The band of the O-H stretch of weakly hydrogen-bonded OH bonded to Si (the higher in wavenumber of 2 such; 2 modes per cell) at the reacting site before the step O-H* + Ru(EtCp)(dmpd) → O-Ru(EtCp)* + Hdmpd (dmpd = 2,4-dimethylpentadienyl) on SiO2(101) (α-cristobalite, 4.9 single silanols/nm²) (1.6 nm² cell) was studied in r2SCAN+rVV10 (remark: such values missed their lab check in r2SCAN+rVV10; rough for a hydrogen-bonded group), where its anharmonic wavenumber (Morse estimate) equals 3582 cm-1.
Within r²SCAN, a substitutional F impurity at the N site paired with a substitutional In impurity at the Ga site (F_N–In_Ga) in GaN (in its lowest form at each charge) (remark: not checked against measurements) is found to have a relaxation volume (charge 0) of 11.1 Å³, a slope of the formation energy with tensile biaxial strain in the (001) plane (charge 0) of -150 meV/%, a slope of the formation energy with tensile strain under uniaxial stress along [100] (charge 0, minimum over orientations) of -81 meV/% and a slope of the formation energy with tensile strain under uniaxial stress along [100] (charge 0, maximum over orientations) of 5 meV/%.
Within RPBE ΔSCF on r2SCAN+rVV10 geometries, a surface Al atom (bonded to 9 Al, and to Si of the adsorbate; level with the adsorbate-free surface's top heavy atom) beside the adsorbed product of the step SiH2Cl* → SiH2* + Cl* (earlier: SiH2Cl2 dissociates at its bond to Cl) on Al(111) (clean surface) (coverage 0.91 per nm²) (remark: its lab check passed, but had no case like this; the product may have lower forms) is found to have a core-level Al 2p3/2 binding energy (from the Fermi level, calibrated to one measured line) of 72.92 eV and a core-level Al 2p3/2 binding-energy shift (relative to the substrate's own line) of 0.27 eV.
A regular Si-Si bond with added NH (charge 0; 0.8 Å into the Si from the interface; nearest its centre are N at 0.0 Å, H at 1.0 Å and Si at 1.7 Å) in a stack of nitrided SiO2 layer on (001)-oriented Si was studied in PBEsol on HSE06 geometries (remark: atoms' shifts narrowly missed their lab check; one small model of the interface), where its initial-state Si 2p binding-energy shift caused by the defect (one atom 4.0 Å from the defect's centre) equals 0.03 eV, its initial-state O 1s binding-energy shift caused by the defect (one atom 4.0 Å from the defect's centre) equals 0.05 eV, its initial-state N 1s binding-energy shift caused by the defect (one atom 4.2 Å from the defect's centre) equals 0.01 eV, its initial-state Si 2p binding-energy shift caused by the defect (one atom 4.2 Å from the defect's centre) equals 0.01 eV and its initial-state O 1s binding-energy shift caused by the defect (one atom 4.2 Å from the defect's centre) equals -0.02 eV.
Within HISS + one-dimensional multiphonon theory with HSE06 coupling, Hg on Al's site in α-Al2O3 (R-3c) (net spin 2 μB at charge +1 and 1 μB at charge 0) (remark: such values missed their lab check badly, and real capture can be far faster) is found to have a direct multiphonon capture cross-section at 300 K (hole capture at charge 0) of 3.4e-18 cm².
the reaction Si3H8* → SiH3SiHSiH3* + H* on Si-terminated C54-TiSi2(111) precovered with 5.9 I per nm² (1.36 nm² cell) was studied in harmonic transition-state theory on RPBE//rev-vdW-DF2 (remark: the layer has a lower arrangement that the search missed), where its log10 of the reaction probability per collision from the gas (300 °C, if the layer doesn't block it) equals -24.8.
the OH–graphite(0001) adsorption system (coverage 0.77 per nm², intact) was studied in r2SCAN+rVV10, where its shortest bond from adsorbate O to surface C equals 1.49 Å and its largest change in O-H bond length on adsorption equals -0.006 Å.
An F atom (bonded to 2 Hf of the surface) of reacted F2 (split into 2 × F (on Hf)) on fluorinated m-HfO2(001) with 7.6 bridging F/nm² (coverage 0.95 per nm²) was studied in r2SCAN ΔSCF on r2SCAN+rVV10 geometries (remark: its lab check passed, but had no case like this; one of several forms of this termination; the surface is metastable, as it has a lower form; other products may be lower), where its core-level F 1s binding energy (from the vacuum level of the adsorbate-free surface, calibrated to one measured line) equals 691.15 eV.
cubic diamond (Fd-3m) with 3.12% substitution of C by Sn (dopant density 5.5×10²¹ cm⁻³) (periodic array of neutral dopants, at the undoped r2SCAN lattice, no spin-orbit coupling) was studied in HSE06 on r2SCAN geometries (remark: not checked against measurements), where its number of free carriers per dopant in the host's bands equals 0.00 and its calculated band gap of the undoped host equals 5.296 eV.
PtCoO2 (R-3m, No. 166) (delafossite structure, in shear on (0001) along [01-10], other stresses relaxed) was studied in GGA-PBEsol (remark: the same calculation in r2SCAN missed its lab check), where its ideal shear strength (first peak of the true stress) equals 29.4 GPa.
Within PBEsol on HSE06 geometries, a substitutional As impurity at the Si site paired with a substitutional Mg impurity at the Si site (As_Si–Mg_Si) in 4H-SiC (4H polytype, charge +1, spin 1, on the hexagonal site of Si and the quasi-cubic site of Si, about Cs symmetry, nucleus: C with 4 Si at 1.88 to 1.89 Å, 2.88 Å from the atom with the most spin, mean of 2 alike) is found to have an isotropic ¹³C hyperfine coupling a of 5.09 MHz, an axial ¹³C hyperfine coupling b (A∥ = a + 2b) of 3.12 MHz and a net spin on the atom (in its Voronoi cell) of 0.060 electrons.
the reaction Al(CH3)2Cl* → Al(CH3)Cl* + CH3* on Al-terminated RuAl(100) precovered with 14.9 Al per nm² (1.07 nm² cell) was studied in RPBE//rev-vdW-DF2 (remark: the barrier may be too high, as the path starts above the reactants' lowest state; the layer is metastable; no saddle was found on the path), where its energy of the proposed path's top above the adsorbed reactant equals 0.42 eV, its energy of the proposed path's top relative to the gas-phase reactant equals -0.12 eV and its energy of the proposed path's top less that on the clean surface, both relative to the gas equals -0.02 eV.